Computed values

Crystal & System & Method & Remark & Change in the cell's dipole moment on adsorption (positive if its positive end points outward) [e Å] & Zero-point energy correction to the adsorption energy [eV] & Entropy change on adsorption (harmonic approximation, 250 °C, 1 bar) [J/(mol K)] \\
\hline
amorphous SiO$_2$ with 4.1 OH per 100 Å² of surface & hexafluoroacetylacetone (enol) adsorbed, 1.45 nm² of surface per supercell & r²SCAN+rVV10 & one patch of a glass that a learned potential made; the slab has a lower form & -0.08 & 0.05 & -196 \\